Computed values

| Compound | Symmetry | Case | Method | Remark | Result |
|---|---|---|---|---|---|
| ordered Zn0.5Cd0.5AlGaO4 | C2/m | - | HISS | - | electron effective mass m* 0.33 m_e |
| Rb2InBiI6 | R3 | - | PET-OMAD-S (machine-learned potential) | - | elastic stiffness c44 7.92 GPa; VRH Poisson's ratio 0.328; polycrystalline longitudinal sound velocity 2.084 km/s; shear sound speed (polycrystalline) 1.055 km/s; Debye temperature (elastic) 97.97 K |
| Ni6InSb | P-6m2 | on the lattice of Pd6InSb | MS2 | - | average DOS within approximately ±0.2 eV of the Fermi level 1.261 states/eV per atom |
| ordered AuGaS0.5Se1.5 | C2 | - | PBEsol | - | average distance from the Au site to its 4 nearest neighbors 2.615 Å |
| NiSnO2 | P6_3/mmc | - | PET-OMat-S (machine-learned potential) | not the ground state; without LO-TO splitting | highest optical phonon frequency at Γ 616 cm⁻¹ |
| Ti3HfCN3 | P4mm | - | r2SCAN+SOC | - | cell volume per atom 10 Å3/atom |
| Ba2AlTaO6 | Fm-3m | at 15 GPa | DD-PBE0 | - | theoretical smallest direct gap 5.602 eV |
| MgMnSe2 | Cm | - | r2SCAN | not the ground state | electron effective mass m* 1.79 m_e |